Computed values

When Ba2SbAsO6 in Fm-3m is calculated with HSE06, the formation energy from the elements is -1.92 eV/atom.

We ran r2SCAN on Cs2MgI3Cl in Immm and found that its computed E_g^dir is 3.888 eV.

We ran PET-OMat-S (machine-learned potential) on Ca2InNi2 in Immm and found that its mean atomic volume is 21.1 A^3/atom.

We ran MACE-MPA-0 (machine-learned potential) on GeBiO2I in I4mm and found that its mean atomic volume is 21.5 A^3/atom.

We ran TM on SrS4 in P2/m and found that its mean atomic volume is 24.0 A^3/atom.

We ran HSE06+D3(BJ) on La4TeSe3S2 in Pm and found that its mean atomic volume is 30.8 A^3/atom.

We ran LDA on Co2VSi2 in I4/mmm and found that its formation energy from the elements is -0.41 eV/atom.

We ran r2SCAN on Cs2Ag2HfSeS3 in P1 and found that its mean atomic volume is 30.2 A^3/atom.

When Li2TaBiO6 in R3 (+0.5% biaxial strain in the (0001) plane) is calculated with PBEsol, the ε(0) is 31.8.

We ran r2SCAN+D3(BJ) on Cd2SrWO6 in C2/m (remark: without LO-TO splitting) and found that its highest-frequency Γ mode without LO–TO splitting is 816 cm⁻¹.

When GaAl3N4 in R3m (+1% (0001) biaxial strain) is calculated with r2SCAN, the E_strained − E_unstrained is 3.148 meV atom⁻¹ and the average in-plane stress (tensile positive) is 4.904 GPa.

We ran rVV10 on SnSeTe in P-3m1 (+3% (0001) biaxial strain) and found that its computed band-gap energy is 0.00 eV.